Calculated properties

Si: the Si(001) surface with 1 B, 1 Cl and 3 H added, and 1 Si removed, structure 056d23 by PBEsol => E − E<sub>start</sub> -3.53 eV